Simulation summary

Crystal; Space group; Case; Theory; Remark; Result
Ti₄WN₅; Fmmm; -; r²SCAN; -; computed band gap 0.0 eV
InGaSe₃; C2/m; tin substitutional on gallium, site fraction 1/6; HSE06+D3(BJ); doubtful: the cell isn't fully relaxed; "computed widest gap near the Fermi level 1.049 eV; computed gap between filled and empty levels 0.000 eV"